- Li2S2 [I4/mcm]: r2SCANh volume 20.6 Å³ per atom
- As2 Ce1 Pd2 [No. 139]: DFT (r2SCAN) volume 19.3 Å³ per atom